{"compound": "KTaW2O9", "space_group": "C2", "method": "r2SCAN, of the electrons alone, at long wavelengths", "refractive index": 2.151, "birefringence": 0.084}